PBEsol gives SrAuZn in P-6m2 a net magnetization of 0.00 μ_B/atom.